First-principles data

At the LDA level, Bi4 Pb7 Se13 [No. 12] (-0.5% [100] uniaxial strain) shows a CBM effective mass of 0.12 mₑ.
According to mBJ, Al3 B3 N8 Sc2 [No. 6] (P = 4 GPa) has a CBM effective mass of 1.68 mₑ.
According to PBEsol, O6 Pb1 Sr1 Ti2 [No. 38] (remark: doubtful) has a CBM effective mass of 0.75 mₑ.
At the PBE level, ordered BaZr0.5Ti0.5O3 [No. 123] (remark: doubtful) shows a CBM effective mass of 0.67 mₑ.